Simulation summary

We ran DD-RSH-CAM on tetragonal HgSiN2 (I-42d, tetragonal) and found that its calculated electronic band gap is 1.87 eV.

When Mg2SnPbS2Se2 (Cm) (+2% uniaxial strain along [001]) is calculated with HSE06 hybrid DFT, the calculated electronic band gap is 1.56 eV.

We ran r2SCAN meta-GGA on rhombohedral ordered In0.8Al0.2As (R3m, rhombohedral) and found that its calculated electronic band gap is 0.42 eV.

When trigonal KAgSnCl6 (P312, trigonal) is calculated with DFT (PBEsol), the calculated electronic band gap is 1.58 eV.

When BeCdO2 (Pmc21) is calculated with DFT (PBEsol), the calculated electronic band gap is 1.17 eV.

When tetragonal AlW2Mo5 (I4/mmm, tetragonal) is calculated with mBEEF, the calculated electronic band gap is 0.00 eV.

When orthorhombic PbHg4Se5 (Imm2, orthorhombic) (with the lattice vectors of PbHg4S5) is calculated with HSE06 hybrid DFT (remark: doubtful: a control may not isolate what it is meant to, or may not be quite as described), the calculated electronic band gap is 1.39 eV.

We ran mTASK on orthorhombic In3Ga3PAs5 (Pmm2, orthorhombic) and found that its calculated electronic band gap is 0.99 eV.

When rhombohedral InSc2AlSb4 (R3m, rhombohedral) (with the lattice vectors of InGa2AlSb4) is calculated with HSE06 hybrid DFT, the calculated electronic band gap is 1.04 eV.

We ran HSE06 hybrid DFT on rhombohedral InGaNAs (R3m, rhombohedral) and found that its calculated electronic band gap is 0.00 eV.

We ran r2SCAN0 on monoclinic Ag2HgGeS3Te (Cm, monoclinic) ((001)-plane biaxial strain: +3%, cell clamped out of plane) (remark: doubtful) and found that its calculated electronic band gap is 1.63 eV.

When ferroelectric LiNbO3 (-0.5% (0001) biaxial strain) is calculated with HSE06 hybrid DFT, the calculated electronic band gap is 5.04 eV. Measurements on unstrained LiNbO3 (R3c) find an optical gap of 3.79 eV.

When triclinic AgSO4 (P-1, triclinic) (+1.5% (010) biaxial strain) is calculated with HSE06 hybrid DFT (remark: doubtful), the calculated electronic band gap is 1.24 eV.

When cubic ordered InSb0.25As0.75 (Pm-3m, cubic) is calculated with HISS, the calculated electronic band gap is 0.00 eV.

When cubic TiPdAuIn (F-43m, cubic) is calculated with HSE06 hybrid DFT, the calculated electronic band gap is 0.00 eV.

We ran HSE06 hybrid DFT on high-pressure δ-V2O5 (+1.5% (010) biaxial strain) and found that its calculated electronic band gap is 2.60 eV. In the lab, unstrained V2O5 (Pmmn) shows a band gap of 2.3 eV.

We ran MN12-SX on WC-type NbN (P-6m2) (at 5 GPa) and found that its calculated electronic band gap is 0.00 eV. In the lab, NbN (δ, cubic, Fm-3m) at ambient pressure shows a band gap of 0 eV (a metal, no gap).

When Cs2KRbSe2 (P-4m2) is calculated with r2SCAN+rVV10, the calculated electronic band gap is 2.03 eV.

We ran WC on tetragonal LaPtIrGe2 (I-4m2, tetragonal) and found that its calculated electronic band gap is 0.00 eV.

We ran HISS on hexagonal WSTe (P-6m2, hexagonal) (remark: doubtful) and found that its calculated electronic band gap is 0.17 eV.

We ran r2SCAN meta-GGA on hexagonal CsY2TlSe4 (P-6m2, hexagonal) (+1% [0001] uniaxial strain) and found that its calculated electronic band gap is 1.99 eV.

We ran TM on monoclinic Rb2TlInO4 (P2/m, monoclinic) (-1% (010) biaxial strain) and found that its calculated electronic band gap is 1.31 eV.

We ran HISS+SOC on tetragonal CaLa2YRu (P4/mmm, tetragonal) and found that its calculated electronic band gap is 0.00 eV.

When cubic ordered Mg0.5Zn0.5Sr (Fm-3m, cubic) (with the lattice vectors of MgLa2Zn) is calculated with LDA (VWN)+SOC, the calculated electronic band gap is 0.00 eV.

We ran HSE06+D3(BJ) on trigonal CdS (P3_221, trigonal) (with the lattice vectors of HgS) and found that its calculated electronic band gap is 1.49 eV. Experimentally, unstrained CdS (wurtzite, zincblende) has a band gap of 2.42 eV (300 K, direct).

We ran DFT (PBEsol) on monoclinic Cd2Rh2Ge (C2/m, monoclinic) and found that its calculated electronic band gap is 0.00 eV.

When Ca3Mg2Cu2As4 (P-3m1) (on the lattice of Sr3Mg2Cu2As4) is calculated with vdW-DF3-opt1, the calculated electronic band gap is 0.18 eV.

When orthorhombic CaO3 (Aea2, orthorhombic) ((001)-plane biaxial strain: +1.5%, cell clamped out of plane) is calculated with DFT (PBEsol), the calculated electronic band gap is 2.34 eV.

When monoclinic BaAg2SnS2Se2 (C2, monoclinic) (+2% (001) biaxial strain) is calculated with DD-PBE0, the calculated electronic band gap is 1.37 eV.

When monoclinic As3AlN3Sb (Cm, monoclinic) is calculated with HSE12s+SOC, the calculated electronic band gap is 0.00 eV.

We ran N12 on rhombohedral Ba2AuO2Cl (R-3m, rhombohedral) (+1% (11-20) biaxial strain) and found that its calculated electronic band gap is 2.54 eV.

When Zr2MgIn (Pmmm) (on the lattice of Zr2ZnIn) is calculated with HSE06 hybrid DFT, the calculated electronic band gap is 0.00 eV.